DFT results

r2SCAN on r2SCAN+rVV10 geometries predicts that a surface Ti atom (bonded to H and 5 N; 0.1 Å above the adsorbate-free surface's top heavy atom) beside reacted HBr (split into Br (on Ti) and H (on Ti)) on bare TiN(100) surface (coverage 0.86 per nm²) (remark: other products may be lower) has a Bader charge on Ti in the ground state of 1.89 e and a Bader charge on Ti in the core-hole state, including the charge of the hole of 1.50 e.